Computed values

SrBeF4 in Cmcm by DFT-r2SCAN => mass per unit volume 3.47 g cm⁻³, decomposition energy ΔEd (compound minus competing phases) 19 meV/atom, energy of cohesion 5.41 eV per atom
MgHf3N4 in No. 221, neutral vacancy on the N sublattice, N-rich regime by DFT-r2SCAN => E_f 3.97 eV
ThPS(001) surface in No. 129 by r²SCAN+rVV10 => surface energy per unit area 0.68 J/m²
CaSi4O9 in No. 2 by DFT-r2SCAN => shear modulus 29 GPa, Young's modulus of elasticity 70 GPa